When Ca8Rh2Pt (space group Cm, No. 8) is calculated with r2SCAN, the product of resistivity and electron mean free path along the least favourable axis is 31.9 ×10⁻¹⁶ Ω m². We ran r2SCAN on Y2Ga7 (space group P-3m1, No. 164) and found that its product of resistivity and electron mean free path along the least favourable axis is 25.6 ×10⁻¹⁶ Ω m². When Mg2FeB6 (space group Pbam, No. 55) is calculated with r2SCAN, the product of resistivity and electron mean free path along the least favourable axis is 117 ×10⁻¹⁶ Ω m². When Zr3Sb (space group I-4, No. 82) is calculated with r2SCAN, the product of resistivity and electron mean free path along the least favourable axis is 56.6 ×10⁻¹⁶ Ω m². We ran r2SCAN+rVV10 on Er6MnTe2 (space group P-62m) and found that its product of resistivity and electron mean free path along the least favourable axis is 61.5 ×10⁻¹⁶ Ω m² and its charge-current spin polarization Pj is -27 %. When Pd8Cu3 (space group C2/m, No. 12) is calculated with r2SCAN, the product of resistivity and electron mean free path along the least favourable axis is 15.4 ×10⁻¹⁶ Ω m² and the charge-current spin polarization Pj is 36 %. We ran r2SCAN on Nb12VSn3 (space group Pmmm, No. 47) and found that its product of resistivity and electron mean free path along the least favourable axis is 19.3 ×10⁻¹⁶ Ω m² and its charge-current spin polarization Pj is 6 %. We ran r2SCAN on La2Ga4Al3 (space group Cmce, No. 64) and found that its product of resistivity and electron mean free path along the least favourable axis is 29.4 ×10⁻¹⁶ Ω m². We ran r2SCAN on NiAuAs2 (space group P-3m1, No. 164) and found that its product of resistivity and electron mean free path along the least favourable axis is 16.2 ×10⁻¹⁶ Ω m². When PtAu5 (space group Cmmm, No. 65) is calculated with r2SCAN, the product of resistivity and electron mean free path along the least favourable axis is 12.7 ×10⁻¹⁶ Ω m². When Mo2Rh4Pt3 (space group C2/m, No. 12) is calculated with r2SCAN, the product of resistivity and electron mean free path along the least favourable axis is 14.7 ×10⁻¹⁶ Ω m². We ran r2SCAN on NaPtTeO6 (space group P-31c, No. 163) and found that its product of resistivity and electron mean free path along the least favourable axis is 120 ×10⁻¹⁶ Ω m² and its charge-current spin polarization Pj is -100 %. We ran r2SCAN on Sr3AgSn2 (space group Pnma) and found that its product of resistivity and electron mean free path along the least favourable axis is 87.2 ×10⁻¹⁶ Ω m². We ran r2SCAN+rVV10 on La4PtAsS2 (space group P2/m, No. 10) and found that its product of resistivity and electron mean free path along the least favourable axis is 46.7 ×10⁻¹⁶ Ω m². When Ba2GaGe3 (space group Fmmm) is calculated with r2SCAN, the product of resistivity and electron mean free path along the least favourable axis is 66.4 ×10⁻¹⁶ Ω m². When rutile TaO2 (space group P4_2/mnm, No. 136) is calculated with r2SCAN, the product of resistivity and electron mean free path along the least favourable axis is 22.7 ×10⁻¹⁶ Ω m². We ran r2SCAN on Ca2RhPt3Ge4 (space group P-4m2, No. 115) and found that its product of resistivity and electron mean free path along the least favourable axis is 88.0 ×10⁻¹⁶ Ω m². When Ag10In3 (space group P6_3/m, No. 176) is calculated with r2SCAN, the product of resistivity and electron mean free path along the least favourable axis is 15.6 ×10⁻¹⁶ Ω m². We ran r2SCAN on LaCuSn2 (space group Cmcm, No. 63) and found that its product of resistivity and electron mean free path along the least favourable axis is 53.8 ×10⁻¹⁶ Ω m². We ran r2SCAN+rVV10 on Y4PTeSe2 (space group P2/m, No. 10) and found that its product of resistivity and electron mean free path along the least favourable axis is 35.2 ×10⁻¹⁶ Ω m². When La6GaSi2 (space group Immm, No. 71) is calculated with r2SCAN, the product of resistivity and electron mean free path along the least favourable axis is 61.0 ×10⁻¹⁶ Ω m². We ran r2SCAN+rVV10 on Ca3Sb4 (space group Fdd2) and found that its product of resistivity and electron mean free path along the least favourable axis is 580 ×10⁻¹⁶ Ω m². When Zr2NbAu (space group P4/mmm, No. 123) is calculated with r2SCAN, the product of resistivity and electron mean free path along the least favourable axis is 11.1 ×10⁻¹⁶ Ω m². We ran r2SCAN on SrAu5Sb2 (space group Immm, No. 71) and found that its product of resistivity and electron mean free path along the least favourable axis is 22.1 ×10⁻¹⁶ Ω m². We ran r2SCAN on HfTaCAs (space group P-3m1) and found that its product of resistivity and electron mean free path along the least favourable axis is 35.4 ×10⁻¹⁶ Ω m². We ran r2SCAN on La3IrGa (space group P-1, No. 2) and found that its product of resistivity and electron mean free path along the least favourable axis is 41.3 ×10⁻¹⁶ Ω m². When Ag5Au (space group Amm2) is calculated with r2SCAN, the product of resistivity and electron mean free path along the least favourable axis is 10.2 ×10⁻¹⁶ Ω m². When FeNi2Pt6 (space group Fmmm, No. 69) is calculated with r2SCAN, the product of resistivity and electron mean free path along the least favourable axis is 10.8 ×10⁻¹⁶ Ω m² and the charge-current spin polarization Pj is 38 %. When Ti5Mn4Pd (space group P4/mmm, No. 123) is calculated with r2SCAN, the product of resistivity and electron mean free path along the least favourable axis is 72.3 ×10⁻¹⁶ Ω m². We ran r2SCAN on Ba2GaF8 (space group P-1) and found that its product of resistivity and electron mean free path along the least favourable axis is 229 ×10⁻¹⁶ Ω m² and its charge-current spin polarization Pj is -100 %. We ran r2SCAN on AlB2-type YB2 and found that its product of resistivity and electron mean free path along the least favourable axis is 15.1 ×10⁻¹⁶ Ω m². We ran r2SCAN+rVV10 on Y2ScIn3Te6 (space group C2/m) and found that its product of resistivity and electron mean free path along the least favourable axis is 871 ×10⁻¹⁶ Ω m².